Computed values

monoclinic SrPb2SnTe3S (#6), +2% [100] uniaxial strain by PBEsol -> volume 32.4 Å³/atom
tetragonal Ta4ZrFe5 intermetallic (#123), pressure: 6 GPa by PBEsol -> density of states within about 0.2 eV of the Fermi level 0.760 states/eV per atom, spin polarisation near the Fermi level 66.99 %, shear modulus (Hill average) 73.76 GPa, Young's modulus (Hill average) 201.1 GPa, elastic constant C11 365.0 GPa, elastic constant C12 186.1 GPa